{"compound": "orthorhombic WCrB", "space_group": "Pnma, orthorhombic", "method": "MACE-MPA-0 (machine-learned potential)", "cell volume per atom [A^3/atom]": 10.6}
{"compound": "tetragonal LaMnFeSi2", "space_group": "I-4m2, tetragonal", "method": "PBEsol", "cell volume per atom [A^3/atom]": 16.2}
{"compound": "orthorhombic Ni3Ag3Al2", "space_group": "Pmm2, orthorhombic", "method": "EAM (force field)", "cell volume per atom [A^3/atom]": 15.1}
{"compound": "Li4BaSb2", "space_group": "C2/m", "method": "PBEsol", "cell volume per atom [A^3/atom]": 24.0}
{"compound": "AuAsTe", "space_group": "C2/m", "method": "r2SCAN", "cell volume per atom [A^3/atom]": 25.7}
{"compound": "tetragonal CaMgF4", "space_group": "P4/mmm, tetragonal", "method": "r2SCAN", "cell volume per atom [A^3/atom]": 11.7}
{"compound": "orthorhombic Zr2Ru3NiSi2Ge", "space_group": "Amm2, orthorhombic", "method": "r2SCAN", "cell volume per atom [A^3/atom]": 15.1}
{"compound": "wolframite-type NiMoO4", "space_group": "P2/c", "method": "SevenNet-0 (machine-learned potential)", "remark": "not the ground state", "cell volume per atom [A^3/atom]": 11.2}